Simulation summary

formula	case	functional	remark	free-surface segregation energy in rhodium, solute on the Rh fracture surface, referenced to a bulk substitutional site (negative if bound) [eV]
interfacial Ni in the Rh(111)/Ta-TaN(0001) coincidence interface (Ta-terminated TaN, WC structure type)	area per solute 1.00 nm², supercell with 16:13 surface cells, rotation angle 13.9°, in-plane strains in TaN of 1.5% and 1.5%	r2SCAN	not checked against measurements; an idealized interface, with no sites tried inside the TaN; the host has moments that may be an artifact; the conductor would break within itself first	-0.21
copper at the coincidence-lattice interface between Rh(111) and the N-terminated (0001̄) face of wurtzite-structure AlN	area per solute 0.75 nm², supercell with 4:3 surface cells, rotation angle 30°, in-plane strains in AlN of -0.1% and -0.1%	r2SCAN	not checked against measurements; an idealized interface, with no sites tried inside the AlN	-0.37